First-principles data

Task: estimate the HSE06@PBE result for LaLuAl2O6 in P-3m1 (+1.5% biaxial strain in the (11-20) plane).
Answer: computed minimum vertical band gap 5.428 eV

Task: estimate the SCAN result for In4GaSb3N2 in Imm2.
Answer: computed band-gap energy 0.00 eV